SnAs$_{2}$O$_{4}$ (space group P2$_{1}$/c)
functional: DFT-r2SCAN
mean atomic volume: 16.9 Å³/atom

HoTm2YN4 (space group P2/m)
functional: DFT-r2SCAN
hole effective mass at 3 degrees from the direction perpendicular to the ab plane: 0.49 m_e
hole mass m$_{h}$ (⊥ to that direction): 0.48 m_e